[HSE06 on r²SCAN geometries] amorphous InZnO_x (In/Zn = 1/2), Zn atom (bonded to 4 O; 2.54 Å from the defect) at interstitial H (charge -1; as a hydroxyl; nearest metals Zn at 2.5 Å, Zn at 2.5 Å, Zn at 2.6 Å, Zn at 2.6 Å and In at 2.7 Å) (remark: such values missed their lab check; a learned potential made the glass; it may ionize in a larger cell; metals trap two of the electrons, and in HSE06 such forms are almost never as stable as charge +1): ⁶⁷Zn quadrupolar coupling constant C_Q = -18.2 MHz
[HSE06 hybrid DFT] an O vacancy with added Se near the interface of amorphous SiO2 on amorphous InGaZnO4 (model 2), 0.5 Å into the amorphous InGaZnO4 from interface 1 (remark: one site in one model; includes a wider rearrangement of the stack; a lower structure may be missing; not checked against measurements): passivation reaction energy (negative if exothermic) exchanging atoms with trigonal Se (Fermi level at mid-gap of amorphous InGaZnO4) = 0.33 eV, ΔE for passivation by H2Se with H2 released, negative if exothermic, EF at mid-gap of a-InGaZnO4 = 0.32 eV
[HSE06 hybrid DFT] interstitial hydrogen in amorphous indium gallium zinc oxide (In:Ga:Zn = 5:1:6) (remark: a learned potential made the glass; not checked against measurements; some of its traps are shallow in r2SCAN, and may ionise in a larger cell): standard deviation among sites of the energy of the hydroxyl form with two neighbouring trapped electrons minus that of the hydride form in the -1 charge state = 0.42 eV
[r²SCAN ΔSCF] cubic diamond (carbon), substitutional nitrogen neighboring substitutional aluminum (N_C–Al_C), charge 0, atom: N with 3 C at 1.51 Å and 1 Al at 1.76 Å, part of the defect (remark: such values missed their lab check): ΔEB(N 1s) relative to N_C (q = +1) = -2.30 eV, initial-state N 1s binding-energy shift with respect to the N_C defect with charge +1 = -2.81 eV, N 1s XPS shift due to final-state effects (referenced to nitrogen substituting for carbon in the +1 charge state) = 0.51 eV
[r²SCAN ΔSCF on r²SCAN+rVV10 geometries] clean C54-TiSi2(001) slab, surface Ti atom (bonded to 8 Si, and to 2 C of the adsorbate; level with the adsorbate-free surface's top heavy atom) beside intact adsorbed thiophene, coverage 0.64 × 10¹⁴ cm⁻² (remark: its lab check passed, but had no case like this; the thin slab distorts; the surface is metastable, as it has a lower form; its calibration, in a metal, may not carry over): titanium 2p3/2 electron binding energy below the Fermi level after calibration against a single experimental peak = 453.80 eV
[rev-vdW-DF2] decomposition of surface-bound SiCl2(CH3)2 to surface-bound SiCl(CH3)2 and chlorine adatom on Cu(111) (remark: this method missed its lab check): activation energy from the adsorbed reactant = 0.89 eV, Ea,app (from the gas-phase reactant) = 0.47 eV
[r2SCAN meta-GGA] zinc-blende gallium arsenide, hydrogen interstitial neighboring a boron dopant on a gallium site (H_i–B_Ga), net charge +1 e (remark: such values missed their lab check, which had only other elements; one k-point can split like atoms by about 0.3 eV): initial-state Ga 2p core-level binding energy shift relative to the pristine crystal for an atom 3.2 Å from the defect center = 0.71 eV, initial-state Ga 2p core-level shift (CLS) in binding energy vs. pristine bulk, mean over 2 atoms 3.4 Å from the defect centre = 0.36 eV, initial-state Ga 2p core-level shift (CLS) in binding energy vs. pristine bulk, mean over 2 atoms 3.6 Å from the defect centre = 0.36 eV, initial-state Ga 2p core-level binding energy shift relative to the pristine crystal for an atom 4.8 Å from the defect center = 0.21 eV, initial-state Ga 2p core-level binding energy shift relative to the pristine crystal for an atom 5.3 Å from the defect center = 0.16 eV
[r2SCAN meta-GGA] polar orthorhombic (Pca21) HfO2 with Si on 6.25% of the cation sites, with the dopants filling adjacent cation planes in turn, normal to the polar phase's c axis, stress-free, Hf30Si2O64 cell (remark: not checked against measurements): a-axis length = 5.282 Å, cell parameter b = 5.015 Å, cell parameter c = 5.045 Å